Relaxed structures from a DFT study of the gas-phase protolysis IrCl3 + N2H4 → Ir(NH2NH)Cl2 + HCl

They can include metastable forms and fragments. Learned potentials proposed many of the starting structures.

A free molecule (2 Cl, 3 H, 1 Ir and 2 N atoms, singlet), relaxed in ωB97X-D3(BJ):
8
pbc="F F F"
Ir 0.75 0.749 -0.319
Cl 1.69 -1.25 0.023
Cl 2.429 1.788 -1.338
N -1.054 0.009 -0.622
H -0.97 -0.95 -0.968
N -0.812 -0.012 0.752
H -0.602 -0.912 1.18
H -1.431 0.579 1.292

A free molecule (2 Cl, 3 H, 1 Ir and 2 N atoms, triplet), relaxed in ωB97X-D3(BJ):
8
pbc="F F F"
Ir 0.913 0.037 -0.432
Cl 2.805 -1.097 -0.066
Cl 1.453 1.889 -1.562
N -0.488 -0.991 0.501
H -0.434 -0.956 1.518
N -1.083 0.203 0.02
H -1.377 0.888 0.709
H -1.789 0.027 -0.687

The reactants' complex (3 Cl, 4 H, 1 Ir and 2 N atoms, triplet), relaxed in ωB97X-D3(BJ):
10
pbc="F F F"
Ir -0.808 -0.577 -0.803
Cl 0.531 -2.373 -0.52
Cl -2.138 1.206 -0.413
Cl -2.264 -1.624 -2.11
N 0.762 0.568 -0.079
H 1.665 0.222 -0.398
H 0.684 1.543 -0.362
N 0.806 0.56 1.369
H 0.867 -0.42 1.64
H -0.106 0.895 1.676

An intermediate (3 Cl, 4 H, 1 Ir and 2 N atoms, triplet), relaxed in ωB97X-D3(BJ):
10
pbc="F F F"
Ir 1.371 0.115 -0.258
Cl 2.982 0.025 1.239
Cl 2.283 0.755 -2.156
Cl -2.141 1.63 0.796
N -0.599 -0.236 -0.668
H -0.902 -1.036 -1.216
H -1.296 0.586 -0.591
N -0.319 -0.53 0.691
H -0.924 0.195 1.217
H -0.456 -1.504 0.946
